First-principles data

PBEsol predicts that randomly distributed substitutional Mo on Ir sites in Ir [Fm-3m] (concentration of 5.8 per 100 host sites) has a typical nearest-neighbour Mo–Mo separation of 3.48 Å, a typical dNN(Mo→Ir) of 2.67 Å and a typical nearest-neighbour Ir–Ir separation of 2.69 Å.